{"formula": "AlIn3P4", "sg": "R-3m", "case": "(11-20) face, 9.5 Å film", "xc": "HSE06", "workfunction [eV]": 4.96}
{"formula": "Hf2Sb", "sg": "I4/mmm", "case": "(001) face, 9.4 Å film", "xc": "PBEsol", "workfunction [eV]": 4.18}